Relaxed structures from a DFT study of interstitial V at the perfect screw dislocation in Si (Fd-3m)

They can include metastable forms and reference structures, such as a clean host or a free molecule. Learned potentials proposed many of the starting structures, and made any amorphous part.

The defect in the dipole's cell (Si576V, charge +2, net moment 3 μB), relaxed in r2SCAN:
577
Lattice="20.3435 -18.8596 1.9249 19.8426 18.8596 -1.9245 0 0 15.3992" pbc="T T T"
Si 28.891 9.816 -0.958
Si 13.285 8.964 -0.689
Si 26.656 9.079 -0.733
Si 13.278 6.609 -0.625
Si 15.503 9.772 -0.551
Si 24.412 13.01 -0.575
Si 17.761 5.879 -0.459
Si 24.439 5.936 -0.529
Si 19.973 9.043 -0.492
Si 22.194 9.848 -0.534
Si 15.505 12.129 -0.519
Si 22.189 12.205 -0.483
Si 19.978 6.687 -0.449
Si 17.722 12.932 -0.443
Si 17.787 3.525 -0.319
Si 17.702 15.287 -0.313
Si 19.912 16.103 -0.292
Si 13.569 -0.454 0.05
Si 15.734 0.365 -0.026
Si 39.063 0.384 0.007
Si 19.851 18.455 -0.047
Si 5.596 0.439 0.078
Si 28.792 0.542 0.246
Si 13.502 -2.813 0.357
Si 5.486 2.783 0.355
Si 34.53 3.47 0.385
Si 26.872 -2.699 0.541
Si 32.311 2.648 0.505
Si 11.317 -3.703 0.641
Si 7.718 3.505 0.606
Si 11.306 -6.022 0.715
Si 7.711 5.88 0.701
Si 29.146 -6.669 0.84
Si 30.016 6.671 0.843
Si 30.021 9.03 0.919
Si 9.054 -6.685 1.042
Si 9.925 6.65 1.05
Si 9.927 9.014 0.97
Si 31.362 -5.905 1.186
Si 27.756 3.689 1.242
Si 27.762 6.01 1.17
Si 12.162 9.758 1.192
Si 25.547 9.853 1.24
Si 31.352 -3.532 1.28
Si 12.202 2.677 1.349
Si 14.408 5.845 1.346
Si 25.545 12.217 1.301
Si 6.763 -2.665 1.376
Si 16.629 6.647 1.44
Si 23.323 6.715 1.406
Si 16.626 9.003 1.39
Si 23.319 9.071 1.374
Si 18.846 9.807 1.433
Si 14.382 12.911 1.394
Si 4.544 -3.487 1.499
Si 33.583 -2.804 1.533
Si 25.561 2.818 1.541
Si 14.422 3.487 1.492
Si 21.104 5.912 1.483
Si 18.839 12.162 1.476
Si 21.056 12.968 1.465
Si 10.284 -0.551 1.601
Si 18.912 2.739 1.64
Si 21.12 3.555 1.611
Si 21.028 15.322 1.604
Si 33.477 -0.46 1.805
Si 25.505 0.457 1.836
Si 23.312 -0.384 1.869
Si 2.198 0.414 1.904
Si 12.403 0.354 1.882
Si 18.986 0.39 1.907
Si 35.702 0.358 1.908
Si 16.779 -0.433 1.958
Si 6.675 -0.341 2.025
Si 19.158 -16.124 2.177
Si 21.369 -15.309 2.199
Si 21.234 -3.557 2.202
Si 16.826 -2.786 2.181
Si 23.45 -2.781 2.187
Si 21.347 -12.954 2.329
Si 19.077 -6.71 2.332
Si 21.296 -5.91 2.336
Si 14.614 -3.592 2.287
Si 35.657 2.702 2.262
Si 4.361 3.571 2.281
Si 16.882 -12.224 2.369
Si 23.566 -12.155 2.405
Si 16.871 -9.866 2.42
Si 23.564 -9.796 2.435
Si 19.094 -9.065 2.376
Si 14.63 -5.946 2.416
Si 14.658 -13.027 2.46
Si 25.802 -6.642 2.489
Si 10.153 -2.774 2.509
Si 12.414 -9.092 2.619
Si 25.786 -8.999 2.573
Si 12.414 -6.743 2.627
Si 28.039 -3.487 2.587
Si 31.165 3.484 2.552
Si 28.029 -5.862 2.709
Si 28.878 0.582 2.746
Si 8.813 2.866 2.652
Si 31.153 5.85 2.693
Si 8.71 0.56 2.929
Si 28.894 9.831 2.899
Si 7.935 -5.866 3.033
Si 11.059 5.848 3.042
Si 32.511 -6.751 3.108
Si 28.912 2.884 3.085
Si 26.664 9.08 3.144
Si 7.945 -3.498 3.152
Si 30.254 -2.775 3.234
Si 11.06 3.482 3.182
Si 13.282 6.634 3.23
Si 26.666 6.723 3.157
Si 13.278 8.996 3.167
Si 24.441 5.951 3.331
Si 15.504 9.78 3.299
Si 22.191 9.841 3.313
Si 15.499 12.136 3.331
Si 24.409 13 3.264
Si 34.713 -3.593 3.449
Si 17.755 5.872 3.387
Si 19.974 6.68 3.396
Si 19.971 9.036 3.355
Si 22.187 12.198 3.363
Si 17.717 12.94 3.408
Si 3.395 -2.719 3.481
Si 15.56 2.698 3.474
Si 22.258 2.783 3.55
Si 17.774 3.516 3.525
Si 24.46 3.599 3.462
Si 17.694 15.296 3.541
Si 36.926 -2.787 3.552
Si 19.905 16.107 3.563
Si 26.889 -0.298 3.744
Si 3.241 -0.379 3.819
Si 36.875 -0.434 3.782
Si 15.602 0.357 3.829
Si 22.283 0.432 3.842
Si 39.082 0.383 3.832
Si 19.832 18.456 3.828
Si 13.377 -0.461 3.93
Si 20.097 -0.417 3.861
Si 5.407 0.434 3.896
Si 32.505 0.358 3.852
V 24.578 -1.153 3.961
Si 22.495 -16.096 4.097
Si 18.032 -15.348 4.136
Si 17.936 -3.577 4.123
Si 20.147 -2.762 4.104
Si 30.389 -0.556 4.139
Si 24.64 -3.604 4.222
Si 13.488 -2.805 4.206
Si 5.473 2.792 4.207
Si 34.523 3.487 4.248
Si 18.005 -12.991 4.273
Si 24.687 -12.935 4.332
Si 20.227 -12.187 4.264
Si 20.214 -9.83 4.305
Si 22.44 -9.036 4.347
Si 15.75 -6.73 4.329
Si 22.411 -6.676 4.293
Si 17.969 -5.93 4.253
Si 13.542 -12.244 4.431
Si 15.757 -9.087 4.361
Si 24.66 -5.949 4.393
Si 26.878 -2.673 4.399
Si 32.301 2.68 4.39
Si 26.911 -12.157 4.504
Si 13.537 -9.89 4.498
Si 26.914 -9.802 4.516
Si 11.256 -3.527 4.456
Si 7.657 3.682 4.492
Si 11.265 -5.901 4.552
Si 7.671 6.001 4.567
Si 29.153 -6.689 4.695
Si 30.024 6.655 4.686
Si 29.141 -9.048 4.766
Si 9.932 9.022 4.822
Si 30.02 9.018 4.763
Si 9.05 -6.666 4.9
Si 9.922 6.664 4.894
Si 31.404 -6.026 5.02
Si 27.808 5.893 5.035
Si 31.418 -3.709 5.098
Si 27.824 3.518 5.139
Si 12.16 9.774 5.069
Si 25.532 9.875 5.088
Si 6.772 -2.697 5.197
Si 12.212 2.648 5.226
Si 14.408 5.832 5.193
Si 16.626 9 5.238
Si 23.312 9.073 5.225
Si 25.53 12.228 5.154
Si 4.551 -3.503 5.337
Si 14.431 3.47 5.345
Si 21.098 5.908 5.327
Si 16.629 6.641 5.29
Si 23.313 6.717 5.26
Si 18.848 9.806 5.28
Si 18.843 12.163 5.321
Si 14.384 12.912 5.253
Si 21.063 12.972 5.312
Si 33.601 -2.813 5.38
Si 8.69 0.53 5.449
Si 25.586 2.812 5.386
Si 21.039 15.328 5.449
Si 18.902 2.74 5.482
Si 21.114 3.549 5.456
Si 33.664 -0.455 5.689
Si 6.571 -0.373 5.73
Si 18.964 0.39 5.729
Si 25.747 0.473 5.713
Si 16.775 -0.438 5.756
Si 2.196 0.412 5.803
Si 35.83 0.361 5.765
Si 23.406 -0.304 5.885
Si 12.3 0.323 5.875
Si 19.166 -16.128 6.022
Si 21.377 -15.319 6.044
Si 21.289 -3.527 6.049
Si 16.819 -2.787 6.025
Si 14.609 -3.597 6.133
Si 23.517 -2.711 6.107
Si 35.677 2.701 6.104
Si 4.358 3.57 6.137
Si 21.352 -12.963 6.178
Si 16.885 -12.213 6.222
Si 19.101 -9.052 6.231
Si 19.09 -6.693 6.188
Si 21.316 -5.888 6.202
Si 14.662 -13.015 6.322
Si 23.572 -12.163 6.255
Si 16.877 -9.855 6.272
Si 23.563 -9.807 6.289
Si 14.629 -5.951 6.258
Si 12.408 -9.09 6.441
Si 25.793 -9.038 6.422
Si 12.406 -6.733 6.429
Si 25.798 -6.676 6.376
Si 28.013 -3.514 6.445
Si 8.822 2.752 6.359
Si 31.129 3.485 6.434
Si 28.017 -5.881 6.55
Si 10.163 -2.884 6.502
Si 31.137 5.854 6.553
Si 30.361 -0.576 6.663
Si 28.892 9.816 6.742
Si 10.266 -0.579 6.779
Si 7.918 -5.862 6.892
Si 30.267 -2.882 6.935
Si 11.042 5.844 6.885
Si 32.507 -6.731 7.008
Si 7.915 -3.497 7.032
Si 11.028 3.477 7.003
Si 26.656 6.73 6.96
Si 13.285 8.964 7.01
Si 26.657 9.079 6.966
Si 28.922 2.762 7.086
Si 13.278 6.609 7.074
Si 15.504 9.771 7.148
Si 24.411 13.01 7.125
Si 17.762 5.878 7.239
Si 24.441 5.936 7.17
Si 19.98 6.682 7.248
Si 19.974 9.04 7.206
Si 22.194 9.847 7.166
Si 15.505 12.129 7.181
Si 22.188 12.205 7.216
Si 34.712 -3.595 7.305
Si 3.414 -2.721 7.323
Si 15.578 2.706 7.332
Si 24.455 3.58 7.312
Si 17.723 12.932 7.256
Si 36.921 -2.785 7.412
Si 22.235 2.801 7.408
Si 17.788 3.524 7.38
Si 17.702 15.287 7.387
Si 19.913 16.103 7.408
Si 32.399 0.326 7.561
Si 13.568 -0.454 7.746
Si 3.371 -0.378 7.677
Si 20.049 -0.412 7.691
Si 36.874 -0.435 7.68
Si 15.733 0.365 7.67
Si 39.063 0.385 7.706
Si 22.233 0.459 7.737
Si 19.851 18.455 7.652
Si 26.678 -0.384 7.753
Si 5.596 0.439 7.777
Si 20.158 -2.758 7.949
Si 22.489 -16.094 7.959
Si 18.044 -15.341 7.98
Si 17.942 -3.569 7.966
Si 28.794 0.54 7.996
Si 18.013 -12.987 8.12
Si 20.232 -12.183 8.109
Si 22.436 -6.669 8.149
Si 17.964 -5.924 8.103
Si 24.668 -3.509 8.093
Si 13.501 -2.812 8.057
Si 5.486 2.783 8.055
Si 34.53 3.471 8.086
Si 24.689 -12.935 8.193
Si 20.221 -9.827 8.153
Si 15.752 -9.083 8.212
Si 22.442 -9.026 8.196
Si 15.743 -6.727 8.18
Si 24.657 -5.87 8.241
Si 32.311 2.65 8.21
Si 13.528 -12.23 8.285
Si 13.523 -9.866 8.346
Si 11.317 -3.703 8.341
Si 26.88 -2.704 8.275
Si 7.718 3.505 8.306
Si 26.905 -12.138 8.403
Si 26.912 -9.788 8.399
Si 11.306 -6.022 8.415
Si 7.712 5.879 8.402
Si 29.151 -6.677 8.546
Si 30.018 6.674 8.545
Si 29.146 -9.041 8.618
Si 30.023 9.032 8.619
Si 9.054 -6.685 8.741
Si 9.925 6.649 8.749
Si 9.928 9.013 8.672
Si 31.364 -5.904 8.885
Si 27.756 3.694 8.949
Si 27.766 6.012 8.872
Si 12.162 9.758 8.891
Si 25.547 9.852 8.939
Si 31.358 -3.53 8.983
Si 12.202 2.678 9.048
Si 14.408 5.845 9.046
Si 25.545 12.216 9
Si 6.762 -2.665 9.076
Si 16.63 6.646 9.139
Si 23.324 6.711 9.108
Si 16.626 9.002 9.09
Si 23.319 9.069 9.073
Si 18.846 9.805 9.131
Si 14.382 12.911 9.093
Si 4.543 -3.487 9.199
Si 33.589 -2.803 9.23
Si 25.572 2.804 9.24
Si 14.423 3.487 9.191
Si 21.103 5.914 9.184
Si 18.839 12.161 9.175
Si 21.056 12.968 9.165
Si 10.285 -0.55 9.3
Si 18.911 2.739 9.34
Si 21.118 3.56 9.326
Si 21.028 15.321 9.305
Si 33.479 -0.46 9.507
Si 2.198 0.414 9.604
Si 12.404 0.354 9.581
Si 18.976 0.39 9.616
Si 25.502 0.449 9.566
Si 35.703 0.359 9.607
Si 16.772 -0.434 9.655
Si 23.348 -0.387 9.656
Si 6.676 -0.34 9.725
Si 19.158 -16.124 9.877
Si 21.369 -15.309 9.898
Si 21.276 -3.548 9.907
Si 16.832 -2.785 9.881
Si 23.484 -2.732 9.944
Si 21.347 -12.954 10.029
Si 19.084 -6.706 10.035
Si 21.302 -5.901 10.046
Si 14.618 -3.591 9.985
Si 35.658 2.702 9.961
Si 4.361 3.571 9.981
Si 16.883 -12.222 10.069
Si 23.565 -12.153 10.104
Si 16.873 -9.864 10.12
Si 23.565 -9.795 10.137
Si 19.095 -9.062 10.077
Si 14.631 -5.945 10.116
Si 14.659 -13.026 10.16
Si 25.794 -6.634 10.213
Si 10.153 -2.774 10.208
Si 12.415 -9.09 10.319
Si 25.784 -8.99 10.274
Si 12.415 -6.742 10.327
Si 28.054 -3.507 10.308
Si 31.159 3.484 10.254
Si 28.03 -5.873 10.408
Si 8.813 2.866 10.353
Si 31.154 5.849 10.393
Si 28.808 0.565 10.518
Si 8.71 0.56 10.629
Si 28.894 9.831 10.598
Si 7.934 -5.866 10.733
Si 11.058 5.849 10.743
Si 32.512 -6.751 10.809
Si 28.912 2.871 10.785
Si 26.663 9.079 10.844
Si 7.945 -3.498 10.852
Si 30.259 -2.774 10.93
Si 11.06 3.482 10.882
Si 13.283 6.634 10.93
Si 26.662 6.723 10.857
Si 13.278 8.996 10.867
Si 24.44 5.939 11.031
Si 15.504 9.78 10.999
Si 22.192 9.839 11.013
Si 15.498 12.136 11.031
Si 24.409 12.999 10.964
Si 34.715 -3.594 11.148
Si 17.754 5.872 11.088
Si 19.972 6.682 11.098
Si 19.97 9.038 11.056
Si 22.187 12.196 11.063
Si 17.717 12.939 11.107
Si 3.394 -2.719 11.181
Si 15.56 2.698 11.174
Si 17.774 3.516 11.226
Si 24.454 3.585 11.161
Si 17.692 15.295 11.241
Si 36.926 -2.787 11.251
Si 22.246 2.774 11.264
Si 19.904 16.106 11.263
Si 26.778 -0.342 11.428
Si 3.241 -0.379 11.518
Si 36.876 -0.434 11.481
Si 15.6 0.357 11.53
Si 22.279 0.426 11.548
Si 39.083 0.383 11.532
Si 19.832 18.456 11.528
Si 13.376 -0.461 11.629
Si 20.096 -0.406 11.563
Si 5.407 0.434 11.596
Si 32.507 0.358 11.553
Si 22.495 -16.096 11.797
Si 18.033 -15.347 11.835
Si 17.947 -3.574 11.822
Si 20.157 -2.757 11.8
Si 30.391 -0.551 11.83
Si 24.643 -3.498 11.927
Si 13.489 -2.804 11.904
Si 5.473 2.793 11.906
Si 34.524 3.487 11.948
Si 18.007 -12.991 11.973
Si 24.687 -12.935 12.032
Si 20.227 -12.184 11.963
Si 20.219 -9.827 12.004
Si 22.441 -9.024 12.046
Si 15.752 -6.729 12.028
Si 22.436 -6.666 11.994
Si 17.969 -5.928 11.952
Si 13.541 -12.242 12.131
Si 15.757 -9.086 12.06
Si 24.658 -5.859 12.089
Si 26.857 -2.668 12.07
Si 32.303 2.68 12.086
Si 26.91 -12.155 12.203
Si 13.538 -9.889 12.197
Si 26.912 -9.8 12.215
Si 11.257 -3.527 12.154
Si 7.657 3.682 12.192
Si 11.265 -5.901 12.251
Si 7.67 6.002 12.266
Si 29.152 -6.692 12.396
Si 30.022 6.655 12.384
Si 29.14 -9.049 12.467
Si 9.93 9.025 12.524
Si 30.02 9.018 12.462
Si 9.05 -6.666 12.6
Si 9.921 6.666 12.596
Si 31.403 -6.026 12.719
Si 27.805 5.894 12.732
Si 31.419 -3.708 12.795
Si 27.813 3.52 12.825
Si 12.159 9.774 12.769
Si 25.531 9.876 12.787
Si 6.772 -2.697 12.896
Si 12.212 2.648 12.926
Si 14.408 5.832 12.893
Si 16.626 9 12.938
Si 23.313 9.071 12.925
Si 25.531 12.229 12.854
Si 4.551 -3.503 13.036
Si 14.431 3.47 13.046
Si 21.095 5.915 13.032
Si 16.629 6.641 12.99
Si 23.313 6.715 12.957
Si 18.848 9.807 12.981
Si 18.843 12.164 13.021
Si 14.383 12.912 12.953
Si 21.063 12.971 13.012
Si 33.601 -2.813 13.079
Si 8.691 0.53 13.149
Si 25.584 2.792 13.084
Si 21.039 15.328 13.149
Si 18.902 2.74 13.184
Si 21.11 3.561 13.157
Si 33.668 -0.455 13.386
Si 6.572 -0.373 13.43
Si 18.959 0.389 13.428
Si 25.689 0.449 13.368
Si 16.771 -0.437 13.458
Si 23.472 -0.382 13.458
Si 2.196 0.412 13.503
Si 35.833 0.36 13.465
Si 12.301 0.323 13.577
Si 19.166 -16.127 13.721
Si 21.378 -15.318 13.744
Si 16.818 -2.787 13.72
Si 14.609 -3.597 13.831
Si 21.283 -3.54 13.755
Si 23.497 -2.724 13.789
Si 35.678 2.7 13.803
Si 4.357 3.57 13.837
Si 21.353 -12.962 13.876
Si 16.884 -12.215 13.922
Si 19.097 -9.056 13.928
Si 19.087 -6.7 13.886
Si 21.307 -5.895 13.893
Si 14.662 -13.016 14.021
Si 23.572 -12.16 13.954
Si 16.876 -9.858 13.972
Si 23.565 -9.804 13.984
Si 25.791 -6.663 14.048
Si 14.628 -5.951 13.956
Si 12.408 -9.09 14.14
Si 25.792 -9.025 14.117
Si 12.406 -6.733 14.128
Si 28.016 -3.506 14.108
Si 8.821 2.752 14.059
Si 31.131 3.486 14.129
Si 28.011 -5.872 14.246
Si 10.164 -2.884 14.201
Si 30.373 -0.585 14.344
Si 31.137 5.854 14.25
Si 10.267 -0.578 14.48
Si 7.918 -5.862 14.592
Si 30.262 -2.888 14.633
Si 11.042 5.844 14.585
Si 32.505 -6.731 14.706
Si 7.916 -3.497 14.731
Si 11.028 3.477 14.704
Si 26.654 6.731 14.657
Si 28.92 2.771 14.768
Si 34.708 -3.595 15.005
Si 3.414 -2.721 15.022
Si 15.578 2.706 15.033
Si 24.451 3.58 14.997
Si 36.919 -2.785 15.113
Si 22.237 2.788 15.098
Si 32.4 0.324 15.258
Si 22.259 0.433 15.295
Si 3.371 -0.378 15.376
Si 20.063 -0.41 15.386
Si 26.672 -0.381 15.414
Si 36.874 -0.436 15.38
Si 20.139 -2.76 15.634
Si 22.489 -16.094 15.658
Si 18.044 -15.341 15.68
Si 17.929 -3.571 15.666
Si 18.013 -12.988 15.819
Si 20.232 -12.184 15.808
Si 22.433 -6.672 15.838
Si 17.96 -5.927 15.799
Si 24.662 -3.519 15.752
Si 24.689 -12.934 15.891
Si 20.22 -9.829 15.851
Si 15.75 -9.085 15.911
Si 22.442 -9.028 15.893
Si 15.74 -6.729 15.879
Si 24.655 -5.877 15.927
Si 13.527 -12.23 15.984
Si 13.522 -9.866 16.045
Si 26.905 -12.136 16.102
Si 26.911 -9.785 16.09
Si 29.143 -9.035 16.32
